DFT results

With r2SCAN, we obtain for Si(110) with a ZrN overlayer an interfacial energy of 1.65 J/m^2.

Calculations on Sb on Si(001) with r2SCAN yield an interfacial energy of 0.512 J/m^2.

With r2SCAN, we obtain for Ga$_2$AsSb(110) with an Er overlayer an interfacial energy of -3.76 J/m^2.

With r2SCAN, we obtain for Si(110) with a Cd overlayer an interfacial energy of 0.808 J/m^2.

Calculations on GaP(110) with a TaC overlayer with r2SCAN yield an interfacial energy of 1.03 J/m^2.

Calculations on SiGe(110) with a Pb overlayer with r2SCAN yield an interfacial energy of 0.735 J/m^2.

Calculations on InGaP$_2$(001) with a Mo overlayer with r2SCAN yield an interfacial energy of 0.654 J/m^2.

With r2SCAN, we obtain for Tl on In2AsP(001) an interfacial energy of 0.654 J/m^2.

Calculations on BAs(110) with an Ag overlayer with r2SCAN yield an interfacial energy of 1.44 J/m^2.

Calculations on Ga$_2$AsSb(001) with a PdCoO$_2$ overlayer with r2SCAN yield an interfacial energy of -1.83 J/m^2.

With r2SCAN, we obtain for Be on Si(001) an interfacial energy of 1.56 J/m^2.

Calculations on Si(111) with a Sc$_3$Si$_5$ overlayer with r2SCAN yield an interfacial energy of 0.625 J/m^2.